{"formula": "Ga-Zn-O in the amorphous phase (Ga:Zn at. ratio 1:5)", "case": "O atom (bonded to 2 Ga and 1 Zn; 2.53 Å from the defect) at an O vacancy holding two H (charge +2; as one H on metal and a hydroxyl; the missing O was bonded to 2 Ga and 1 Zn; nearest metals Ga at 1.4 Å, Zn at 1.9 Å, Ga at 2.3 Å, Zn at 3.6 Å and Zn at 3.6 Å)", "xc": "DFT-r2SCAN", "remark": "such values missed their lab check; a learned potential made the glass; includes a lasting rearrangement of the glass", "¹⁷O quadrupolar coupling constant C_Q [MHz]": 5.57, "quadrupolar asymmetry": 0.14}
{"formula": "SiMe3(NHSiMe3) adsorbed on Si(111), with one CH3 on each top Si atom", "case": "coverage 0.87 × 10¹⁴ cm⁻², molecular state", "xc": "r2SCAN+rVV10", "E_def(surface) [eV]": 0.00, "deformation energy of the adsorbate [eV]": 0.02, "ΔE_int of the deformed adsorbate and slab [eV]": -0.44, "ΔE_c,nl on adsorption (nonlocal dispersion term) [eV]": -0.35}
{"formula": "isolated Sc⁰–Br⁰ atom pair", "case": "ΔE = E_pair − ΣE_atom, lowest electronic state identified", "xc": "scalar-relativistic LDA", "remark": "not checked against measurements", "interatomic potential energy U(r) at r = 0.25 Å [eV]": 7951.9, "interatomic potential energy U(r) at r = 0.3 Å [eV]": 5183.9, "interatomic potential energy U(r) at r = 0.35 Å [eV]": 3583.8, "interatomic potential energy U(r) at r = 0.4 Å [eV]": 2546.3, "interatomic potential energy U(r) at r = 0.45 Å [eV]": 1785.0, "interatomic potential energy U(r) at r = 0.5 Å [eV]": 1284.5}
{"formula": "amorphous InGaZnO4 with a surface OH density of 6.9 nm⁻²", "case": "band of the O-H stretch of OH bonded to Ga and In (2 modes per cell), 1.2 nm² per periodic cell", "xc": "rev-vdW-DF2", "remark": "not checked against measurements; one small patch, and a learned potential made the glass", "surface-normal component of the infrared intensity per cell [km/mol]": 35}